SnGe7Se7Te (Pm), neutral Ge-on-Se antisite (site 2 of 7), 32-atom cell, from the pure elements
functional: MACE-MPA-0 (machine-learned potential)
remark: doubtful: it includes the strain energy of another functional's geometry
formation energy E_f: 1.72 eV

In7GaP4As4 (Pmm2), neutral In vacancy (site 2 of 4), 32-atom cell, from the pure elements
functional: MACE-MPA-0 (machine-learned potential)
formation energy E_f: 2.30 eV

ordered Sn6Ge0.5Si0.5O8 (P3m1, trigonal), neutral O vacancy (site 6 of 8), 30-atom supercell, referenced to the pure elements
functional: r²SCAN
formation energy E_f: 3.93 eV

ScPt5Si (scandium platinum silicide) (P4/mmm, tetragonal), neutral Pt-on-Si antisite, 28-atom supercell, referenced to the pure elements
functional: TM
remark: doubtful: it includes the strain energy of another functional's geometry
formation energy E_f: 4.27 eV

RuOsTe4 (ruthenium osmium telluride) (P2/m, monoclinic), neutral Te-on-Os antisite, 24-atom supercell, referenced to the pure elements
functional: r²SCAN
formation energy E_f: 4.43 eV

BaMnRhP2 (I-4m2), neutral P-on-Mn antisite, 25-atom cell, from the pure elements
functional: SevenNet-l3i5 (machine-learned potential)
formation energy E_f: 2.08 eV

Ti2Ir9Ni intermetallic (P4/mmm, tetragonal), neutral Ni vacancy, 48-atom supercell, referenced to the pure elements
functional: r²SCAN
formation energy E_f: 1.65 eV

ordered Sr0.75Ca0.25FeO3 (Amm2, orthorhombic), neutral Sr vacancy (site 3 of 3), 40-atom supercell, referenced to the pure elements
functional: r²SCAN
formation energy E_f: 8.88 eV

C1 N1 Ta1 W1 (P-6m2, hexagonal), neutral N vacancy, 32-atom supercell, referenced to the pure elements
functional: HSE06
remark: doubtful: it includes the strain energy of another functional's geometry
formation energy E_f: 4.02 eV

TiW3N4 (titanium tungsten nitride) (Imm2, orthorhombic), neutral native N interstitial, 32-atom supercell, referenced to the pure elements
functional: r2SCAN+SOC
remark: doubtful: it includes the strain energy of another functional's geometry
formation energy E_f: 3.93 eV

V8GaC4 (vanadium gallium carbide) (P-1, triclinic), neutral Ga-on-vanadium antisite (site 1 of 4), 26-atom supercell, referenced to the pure elements
functional: PBEsol
formation energy E_f: 2.44 eV

LiAg2NbSe4 (lithium silver niobium selenide) (P-42m, tetragonal), neutral Nb vacancy, 32-atom supercell, referenced to the pure elements
functional: SCAN+rVV10
remark: doubtful: it includes the strain energy of another functional's geometry
formation energy E_f: 5.71 eV

ordered YGa0.75Al0.25 (Pmm2, orthorhombic), neutral interstitial Xe atom, 32-atom supercell, referenced to the pure elements
functional: HSE06
remark: doubtful: it includes the strain energy of another functional's geometry
formation energy E_f: 5.84 eV

Fe7Pt3Ni2 intermetallic (P2/m, monoclinic), neutral Fe vacancy (site 2 of 5), 24-atom supercell, referenced to the pure elements
functional: HSE06
remark: doubtful: it includes the strain energy of another functional's geometry
formation energy E_f: 1.30 eV

ScPdAuZn (F-43m), neutral Pd-on-Zn antisite, 32-atom cell, from the pure elements
functional: PBEsol
formation energy E_f: -0.08 eV

Cr3 Cu2 S8 Sb1 (R-3m, rhombohedral), neutral Cu vacancy, 28-atom supercell, referenced to the pure elements
functional: r²SCAN
formation energy E_f: 1.34 eV

Zr3TiWSi3 (zirconium titanium tungsten silicide) (P-6c2, hexagonal), neutral native Zr interstitial, 32-atom supercell, referenced to the pure elements
functional: HSE06
remark: doubtful: it includes the strain energy of another functional's geometry
formation energy E_f: 4.19 eV

Sr2Pt4NiSi3 (strontium platinum nickel silicide) (P-4m2, tetragonal), neutral Si vacancy (5-fold site), 30-atom supercell, referenced to the pure elements
functional: HSE06
remark: doubtful: it includes the strain energy of another functional's geometry
formation energy E_f: 1.64 eV

La4Pt3Au intermetallic (Pmm2, orthorhombic), neutral native Au interstitial, 32-atom supercell, referenced to the pure elements
functional: r²SCAN
formation energy E_f: 0.88 eV

Cs2As3 (cesium arsenide) (Fmmm, orthorhombic), neutral interstitial F atom, 30-atom supercell, Cs-rich conditions
functional: PBEsol
formation energy E_f: -3.25 eV

Cd6 S2 Se1 Te3 (P3m1, trigonal), neutral Se-on-Te antisite (site 1 of 3), 36-atom supercell, referenced to the pure elements
functional: r²SCAN
formation energy E_f: -0.51 eV

ordered GaAs0.375Sb0.625 (Pm, monoclinic), neutral Ga vacancy (site 5 of 8), 32-atom supercell, referenced to the pure elements
functional: PBEsol
formation energy E_f: 1.72 eV

VNbW2O10 (P4mm), neutral O vacancy (next to 1 V), 28-atom cell, from the pure elements
functional: r2SCAN+D3(BJ)
remark: doubtful: it includes the strain energy of another functional's geometry
formation energy E_f: 3.26 eV

SrMg4La (F-43m), neutral Mg interstitial, 24-atom cell, from the pure elements
functional: r2SCAN+D3(BJ)-ATM
formation energy E_f: 2.06 eV